Compound; Symmetry; Case; Functional; Remark; Result; experimental value
In2GaAlS6; P-6m2; at 1 GPa; PBEsol; -; hole effective mass (harmonic mean over directions) 0.789 m_0; -
Y2GaScN4; P-42m; -; PBE; -; hole effective mass (harmonic mean over directions) 1.421 m_0; -
InGa3Te4; P3m1; -; PBE+D3(BJ); doubtful: the gap is so narrow that the bands may be inverted; hole effective mass (harmonic mean over directions) 0.083 m_0; -
GaInS2; -; two-dimensional structure; optB86b-vdW; -; hole effective mass (harmonic mean over directions) 3.925 m_0; -
Ga6TeSe2S3; -; two-dimensional structure; r²SCAN; -; hole effective mass (harmonic mean over directions) 2.784 m_0; -
BaSrZrSnO6; F-43m; -; PBEsol; doubtful; hole effective mass (harmonic mean over directions) 1.183 m_0; -
MoWO6; -; two-dimensional structure, -2% biaxial strain in its plane; GLLB-SC; -; hole effective mass (harmonic mean over directions) 1.285 m_0; -
Mo2W2S7Se; Pm; -1% uniaxial strain along [010]; WC; -; hole effective mass (harmonic mean over directions) 0.719 m_0; -
Ti2LaKO6; Pmm2; -; PBE; -; hole effective mass (harmonic mean over directions) 1.368 m_0; -
Al2GaLuO6; C2/m; -; r²SCAN; doubtful; hole effective mass (harmonic mean over directions) 1.939 m_0; -
GeSi2O6; C2; +1.5% biaxial strain in the (100) plane, other dimensions held; r²SCAN; doubtful; hole effective mass (harmonic mean over directions) 3.687 m_0; -
Al5NP4; Imm2; -; PBE+D3(BJ); -; hole effective mass (harmonic mean over directions) 0.443 m_0; -
SnHfSi2O8; Pm; +1% biaxial strain in the (001) plane; AM05; -; hole effective mass (harmonic mean over directions) 1.646 m_0; -
Zn2CdMgO4; P3m1; -; PBEsol; -; "hole effective mass (harmonic mean over directions) 0.604 m_0; VRH shear modulus G 31.65 GPa; polycrystalline Young's modulus (Hill) 87.54 GPa; single-crystal elastic constant C11 167.5 GPa; single-crystal elastic constant C12 99.45 GPa"; -
Zr2PtNiSn2; R3m; -; mBJ; -; hole effective mass (harmonic mean over directions) 0.614 m_0; -
Sn3HfO8; C2/m; +2.4% biaxial strain in the (001) plane, other dimensions held; PBE; -; hole effective mass (harmonic mean over directions) 1.730 m_0; -
Ruddlesden–Popper Nb2SrLi2O7; I4/mmm; +1.5% biaxial strain in the (001) plane; PBEsol; doubtful: the differences between the cells may be largely numerical noise or rounding; hole effective mass (harmonic mean over directions) 1.642 m_0; -
MoS2; -; sheet; PBE; -; hole effective mass (harmonic mean over directions) 0.566 m_0; -
Mg6PAs3; R-3m; -; r²SCAN; -; hole effective mass (harmonic mean over directions) 0.556 m_0; -
GaAl2N3; P3m1; +1.5% shear strain between [11-20] and [1-100]; PBEsol+D3; doubtful; hole effective mass (harmonic mean over directions) 0.620 m_0; -
GaAlN2; P3m1; +3% biaxial strain in the (0001) plane; PBE; -; hole effective mass (harmonic mean over directions) 0.576 m_0; -
Al2BiScO6; P4/mmm; -; PBEsol; doubtful; hole effective mass (harmonic mean over directions) 1.009 m_0; -
thortveitite-type Sc2Si2O7; -; +1% biaxial strain in the (001) plane; LDA; doubtful; hole effective mass (harmonic mean over directions) 3.005 m_0; -
zinc-blende CuBr; -; -; GFN1-xTB (tight binding); -; "hole effective mass (harmonic mean over directions) 2.054 m_0; VRH shear modulus G 11.73 GPa; polycrystalline Young's modulus (Hill) 32.68 GPa; single-crystal elastic constant C11 60.11 GPa; single-crystal elastic constant C12 46.53 GPa"; hole mass 1.4 m_e (weighted average), C11 43.5 GPa, C12 34.9 GPa
Ga3AlN4; Pm; at 16 GPa; LDA; -; hole effective mass (harmonic mean over directions) 0.645 m_0; -
AlScIn2N4; Cm; -; r²SCAN+rVV10; -; hole effective mass (harmonic mean over directions) 1.351 m_0; -
Li2ClI; Amm2; on the lattice of In2ClI; LDA; doubtful; hole effective mass (harmonic mean over directions) 1.103 m_0; -
TiRbCsBr3I3; C2; -; rSCAN; -; hole effective mass (harmonic mean over directions) 0.677 m_0; -
Sn5MgO6; P4mm; -; r²SCAN+D3(BJ); -; hole effective mass (harmonic mean over directions) 1.238 m_0; -
TiSrO3; P6_3/mmc; +1% uniaxial strain along [1-100]; PBEsol; -; "hole effective mass (harmonic mean over directions) 1.708 m_0; E(ε) − E(0) 0.113 meV per atom; σ_uniaxial (tensile > 0) 1.623 GPa"; -
In4BAl3N8; Cm; -; PBE; -; hole effective mass (harmonic mean over directions) 0.442 m_0; -
Ga2ScYO6; R3; -; LDA; doubtful; hole effective mass (harmonic mean over directions) 2.172 m_0; -